Simulation summary

PET-OMat-S (machine-learned potential) run on orthorhombic ordered Ta1.5Nb1.5Sn (Pmm2, no. 25), +1% uniaxial strain along [100] finished: energy relative to the unstrained cell = 0.963 meV/atom, uniaxial stress, positive in tension = 1.588 GPa
PET-OMat-S (machine-learned potential) run on rhombohedral ordered Si0.5Sn0.5 (R-3m, no. 166), -1% biaxial strain in the (11-20) plane finished: energy relative to the unstrained cell = 1.909 meV/atom, mean in-plane stress, positive in tension = -1.151 GPa
SevenNet-l3i5 (machine-learned potential) run on PbGe4 (I-4m2), +3.6% biaxial strain in the (001) plane finished: energy relative to the unstrained cell = 13.03 meV/atom, mean in-plane stress, positive in tension = 2.048 GPa
MACE-MPA-0 (machine-learned potential) run on rhombohedral RhCo3Pt (R3m, no. 160), +0.8% biaxial strain in the (0001) plane finished: energy relative to the unstrained cell = 2.330 meV/atom, mean in-plane stress, positive in tension = 3.534 GPa
PET-MAD-S 1.6 (machine-learned potential) run on tetragonal PbTiO3 (P4mm), +1.6% biaxial strain in the (001) plane finished: energy relative to the unstrained cell = 2.851 meV/atom, mean in-plane stress, positive in tension = 2.191 GPa
DFT-PBE run on rhombohedral In6GaSb7 (R3m, no. 160), +1.6% biaxial strain in the (0001) plane, other dimensions held finished: energy relative to the unstrained cell = 4.954 meV/atom, mean in-plane stress, positive in tension = 1.342 GPa
GFN1-xTB (tight binding) run on CuPt-ordered Ga0.5Al0.5As, -4.5% uniaxial strain along [0001] finished: energy relative to the unstrained cell = 13.89 meV/atom, uniaxial stress, positive in tension = -4.283 GPa
GFN1-xTB (tight binding) run on lonsdaleite Ge, +0.75% biaxial strain in the (0001) plane finished: energy relative to the unstrained cell = 1.222 meV/atom, mean in-plane stress, positive in tension = 1.052 GPa